Calculated properties

Formula; Symmetry; Case; lab value; Method; Result
SnZnO2; P4mm; at 1 GPa; -; mBJ; calculated lowest direct band-gap energy E_dir 2.426 eV
Bi4Te2Se; R-3m; uniaxial strain ε = -0.8% along [1-100]; -; PBE+D3(BJ); cell volume per atom 32 A^3/atom
GaN; P63/mmc; -; GaN (P63mc): bulk modulus = 204 GPa (300 K); PET-OMat-S (machine-learned potential); K0 133 GPa
PtNiSi; P3m1; -; -; GGA-PBE; ρλ product along [001] 11.52 10⁻¹⁶ Ω m²
Hg2ZnTe3; C2; +1% biaxial strain in the (001) plane; -; PBE0@PBE; calculated bandgap 1.8 eV
ditantalum nitride; P-3m1; -; -; PET-OMat-S (machine-learned potential); lowest zone-center optical phonon frequency (negative if imaginary) 60.67 cm^-1
MgCdGa2Al2O8; Imm2; uniaxial strain ε = -2% along [100]; -; r²SCAN; "longest center-to-vertex distance in the O coordination polyhedron 2.094 Å; average strain perpendicular to the loading direction 0.566 %"
NaBiHf2O6; P4mm; -; -; SevenNet-0 (machine-learned potential); enthalpy of formation -2.7 eV per atom
GeSi2; C2/m; -; -; PW91; cell volume per atom 22 A^3/atom
tungsten disulfide; P-3m1; -; -; DFT-LDA; "N(E) within ~0.2 eV of EF 0.361 states/eV per atom; average Fermi velocity 4.588 10⁵ m/s; energy relative to the 2H phase 297.7 meV per atom"
NbZr3Si4; Pmmm; -; -; GGA-PBEsol; enthalpy of formation -0.6 eV per atom
ScGaO3; R3c; (0001) plane strained biaxially by -2%; -; GGA-PBE; "cell length a 5.125 Å; cell parameter along the c axis 14.21 Å; ρ 5.017 g cm⁻³; mean nearest-neighbour (NN) spacing 1.962 Å; minimum first-shell distance around Sc 2.055 Å; longest center-to-vertex distance in the Sc coordination polyhedron 2.175 Å"
NbOSe; -; freestanding sheet; -; GGA-PBEsol; N(E) within ~0.2 eV of EF 1.200 states/eV per atom
rock-salt SrSe; Fm-3m; at 8 GPa; SrSe (NaCl type, Fm-3m) at ambient pressure: smallest direct gap = 4.47 eV (single crystal, 2 K, direct gap at X point); RPBE; calculated lowest direct band-gap energy E_dir 2.885 eV
InGaScAlO6; Cm; (001)-plane biaxial strain: +1.5%, cell clamped out of plane; -; GGA-PBE; calculated lowest direct band-gap energy E_dir 2.537 eV
Al4As3Sb; Cm; -; -; MACE-MPA-0 (machine-learned potential); cell volume per atom 25 A^3/atom